First-principles data

Calculations on the surface reaction cyclo[C(CH₂CH₃)(O)CHCHCHCH](ads) → cyclo[C(CH₂CH₃)(O)CCHCHCH](ads) + H(ads) on Ru(101̄5) with harmonic transition-state theory on optB88-vdW//rev-vdW-DF2 (remark: the same calculation in rev-vdW-DF2 missed its lab check on barriers) yield a lg(k_fwd/s⁻¹) at 200 °C of 7.7, a lg(k_fwd/s⁻¹) at 300 °C of 8.6, a lg(k_fwd/s⁻¹) at 400 °C of 9.3 and a log10 of the reverse reaction rate per site in s⁻¹ at unit coverages and 300 °C of 7.0.

Calculations on decomposition of adsorbed MoO(CH₂CHCH₂) to adsorbed MoO and adsorbed CH₂CHCH₂ on the Mo(110) surface with harmonic transition-state theory on r2SCAN+rVV10//rev-vdW-DF2 (remark: the same calculation in rev-vdW-DF2 missed its lab check on barriers; no saddle, as the path falls straight to the products) yield a lg(k_fwd/s⁻¹) at 200 °C of -1.0, a lg(k_fwd/s⁻¹) at 300 °C of 1.3, a lg(k_fwd/s⁻¹) at 400 °C of 3.0 and a log10 of the reverse reaction rate per site in s⁻¹ at unit coverages and 300 °C of 4.6.